Calculations on Y_Si in β-silicon nitride (charge +1, spin 1, about Cs symmetry, nucleus: N with 2 Si at 1.68 Å and 1 Y at 2.20 Å, 3.0 Å from the atom with the most spin) with DFT-HSE06 yield a local p-channel spin population (PAW-sphere projection) of 0.021 electrons. With DFT-HSE06, we obtain for V_Ga in beta-gallium oxide (charge -2, spin 1/2, on the Ga site with 4 O at a mean 1.84 Å, about Cs symmetry, nucleus: O with 4 Ga at 1.87 to 2.10 Å, 2.72 Å from the atom with the most spin, mean of 2 alike) (remark: the state is in doubt) a local p-channel spin population (PAW-sphere projection) of 0.023 electrons. Calculations on Sn on Si's site next to a vacancy of O in α-quartz SiO2 (P3221) (charge +1, spin 1/2, about C1 symmetry, nucleus: O with 1 Si at 1.60 Å and 1 Sn at 1.93 Å, 1.93 Å from the atom with the most spin) with DFT-HSE06 (remark: this charge is never the stable one) yield a local p-channel spin population (PAW-sphere projection) of 0.056 electrons. With DFT-HSE06, we obtain for C on Al's site next to interstitial O in α-Al2O3 (R-3c) (charge +2, spin 1/2, about C1 symmetry, nucleus: O with 3 Al at 1.86 to 1.93 Å and 1 O at 2.08 Å, with the most spin) a local p-channel spin population (PAW-sphere projection) of 0.641 electrons. Calculations on N_O in monoclinic ordered Hf₀.₅Zr₀.₅O₂ (#7) (polar orthorhombic phase, Hf and Zr in alternate (001) planes, charge 0, spin 1/2, on the O site with 2 Hf and 1 Zr at a mean 2.11 Å, about C1 symmetry, nucleus: O with 2 Hf at 2.13 to 2.26 Å and 2 Zr at 2.13 to 2.28 Å, 2.84 Å from the atom with the most spin) with DFT-HSE06 (remark: this charge is never the stable one) yield a local p-channel spin population (PAW-sphere projection) of 0.018 electrons. With DFT-HSE06, we obtain for Fe on Hf's site in monoclinic HfO2 (P21/c) (charge +1, spin 5/2, about C1 symmetry, nucleus: O with 1 Fe at 2.21 Å and 2 Hf at 2.21 to 2.25 Å, 2.21 Å from the atom with the most spin) a local p-channel spin population (PAW-sphere projection) of 0.747 electrons. Calculations on Fᵢ in hexagonal gallium nitride (charge 0, spin 1/2, about Cs symmetry, nucleus: N with 4 Ga at 1.93 to 1.97 Å, 2.72 Å from the atom with the most spin) with DFT-HSE06 (remark: this charge is never the stable one) yield a local p-channel spin population (PAW-sphere projection) of 0.057 electrons. Calculations on the (V_Ti + V_O) complex in tetragonal strontium titanate (charge -1, spin 1/2, on the O site with 4 Sr and 2 Ti at a mean 2.49 Å, about C1 symmetry, nucleus: O with 2 Ti at 1.89 to 2.05 Å and 2 Sr at 2.73 Å, 5.04 Å from the atom with the most spin) with DFT-HSE06 (remark: this charge is never the stable one; some of the distortion may be the host's own) yield a local p-channel spin population (PAW-sphere projection) of 0.015 electrons.